Simulation summary

Q: What does r²SCAN+rVV10 give for tricarbonyl(trimethylenemethane)ruthenium adsorbed on a full inhibitor layer of 1,2,4-triazole (bound by triazole → C2H3N3*; 3.8 per nm²), less one molecule per cell, on clean Ru(0001) (in-plane cell area 1.57 nm²) (remark: it binds more strongly between the inhibitors)?
A: The minimum H(molecule)–Ru(surface) distance is 2.65 Å, the vertical position of the precursor's Ru atom relative to the topmost non-hydrogen atom of the unperturbed layer, positive above is 2.7 Å and the Q_Bader(adsorbate) is -0.06 e.